Computed values

Nb₄AlGeC₂ (space group P6̄m2) was studied in PBEsol, where its c33 equals 284.2 GPa, its c44 equals 159.8 GPa, its Hill-averaged Poisson ratio equals 0.263, its polycrystalline P-wave velocity equals 6.825 km/s, its transverse acoustic velocity vT in polycrystalline form equals 3.870 km/s and its θD from elastic constants equals 529.1 K.